DFT results

Calculations on GeC3O8 (space group C2) with r²SCAN yield a hole eff. mass (directional harmonic avg.) of 2.095 m_e.

With PBEsol, we obtain for scheelite SrWO4 (space group I41/a) (+2.4% uniaxial strain along [001]) a hole eff. mass (directional harmonic avg.) of 2.404 m_e, a strain-induced change in total energy of 1.855 meV per atom and a σ (uniaxial, tension positive) of 1.915 GPa.

Calculations on Mg5ZnSe6 (space group P4/mmm) with PBE+U+D3(BJ) yield a hole eff. mass (directional harmonic avg.) of 0.487 m_e, a Voigt–Reuss–Hill shear modulus of 46.89 GPa, a Hill-averaged Young's modulus of 114.6 GPa, an elastic constant C11 of 130.8 GPa and an elastic constant C12 of 39.99 GPa.

With PBE, we obtain for TlYS2 (space group R-3m) a hole eff. mass (directional harmonic avg.) of 0.347 m_e.

Calculations on AsTaO4 (space group Cmmm) (under 4.5 GPa pressure) with GLLB-SC yield a hole eff. mass (directional harmonic avg.) of 1.548 m_e.

In the lab, unstrained CuCl (F-43m) shows a hole mass of 1.8 m_e (from exciton reduced and total masses, exciton spectroscopy). With r2SCAN+D3(BJ), we obtain for β-CuCl (ε_[1-100] = +1.6%, uniaxial) a hole eff. mass (directional harmonic avg.) of 1.142 m_e, a strain-induced change in total energy of 0.375 meV per atom and a σ (uniaxial, tension positive) of 0.390 GPa.

Calculations on In2SeS (space group P-6m2) with PBE+D3(BJ) yield a hole eff. mass (directional harmonic avg.) of 0.179 m_e, a Voigt–Reuss–Hill shear modulus of 15.08 GPa, a Hill-averaged Young's modulus of 38.45 GPa, an elastic constant C11 of 68.00 GPa and an elastic constant C12 of 22.95 GPa.

With r²SCAN, we obtain for Cs4Au6S5 (space group P31m) a hole eff. mass (directional harmonic avg.) of 2.913 m_e.

With PBE, we obtain for In6TeO12 (space group R-3) (remark: doubtful) a hole eff. mass (directional harmonic avg.) of 1.670 m_e.

With PBEsol+D3, we obtain for orthorhombic SiSe2 (space group Ibam) (-0.75% biaxial strain in the (001) plane) (remark: doubtful: it relaxed to a cell whose proportions differ from the given one's by over 8%) a hole eff. mass (directional harmonic avg.) of 0.954 m_e, a strain-induced change in total energy of 0.414 meV per atom and an average of the two in-plane principal stresses (tension taken as positive) of -0.364 GPa.

Calculations on In5AlP6 (space group P-4m2) with vdW-DF (remark: doubtful: the result may owe much to the strain of another method's geometry) yield a hole eff. mass (directional harmonic avg.) of 0.198 m_e.

Calculations on LaZrNO2 (space group Pmma) with PBEsol (remark: doubtful) yield a hole eff. mass (directional harmonic avg.) of 0.599 m_e.

With LDA, we obtain for LaYSc2O6 (space group P-3m1) (+3% (10-10) biaxial strain) a hole eff. mass (directional harmonic avg.) of 1.496 m_e.

With rev-vdW-DF2, we obtain for Sr2BiTaO6 (space group Pmm2) (remark: doubtful) a hole eff. mass (directional harmonic avg.) of 1.159 m_e.

With LDA, we obtain for SrLaGaO4 (space group I4mm) (ε_[110] = +2%, uniaxial) a hole eff. mass (directional harmonic avg.) of 2.213 m_e.

When MgO (periclase, Fm-3m) at ambient pressure is measured, the melting point is 3099 K. With r²SCAN, we obtain for B1 MgO (under 1.5 GPa pressure) a hole eff. mass (directional harmonic avg.) of 0.896 m_e and a melting point of 3259 K.

With LDA, we obtain for ferroelectric LiNbO3 (under 6 GPa pressure) (remark: doubtful) a hole eff. mass (directional harmonic avg.) of 1.688 m_e.

With PBEsol, we obtain for Ga4Al4P7As (space group P3m1) a hole eff. mass (directional harmonic avg.) of 0.278 m_e.

Measurements on TiO2 (anatase, I41/amd) find a hole mass of 0.8 m_e (298 K). With PBE, we obtain for TiO2 (space group C2221) (remark: doubtful) a hole eff. mass (directional harmonic avg.) of 1.452 m_e.

With PBE, we obtain for YLuSi2O7 (space group C2) (-0.8% biaxial strain in the (001) plane) a hole eff. mass (directional harmonic avg.) of 2.721 m_e, a strain-induced change in total energy of 1.221 meV per atom and an average of the two in-plane principal stresses (tension taken as positive) of -1.683 GPa.

With PBEsol, we obtain for beta-GaAlO3 (ε_[010] = -1.5%, uniaxial) a hole eff. mass (directional harmonic avg.) of 4.103 m_e.

With PBE+D3, we obtain for In2GaAl3N6 (space group Cm) (+1.5% (001) biaxial strain) (remark: doubtful) a hole eff. mass (directional harmonic avg.) of 0.571 m_e.

Calculations on LiBiI4 (space group Imma) (+1% (001) biaxial strain) with PBE+D3(BJ) yield a hole eff. mass (directional harmonic avg.) of 0.819 m_e.

With r²SCAN, we obtain for Mg2HfSiO6 (space group R3) (remark: doubtful) a hole eff. mass (directional harmonic avg.) of 2.992 m_e.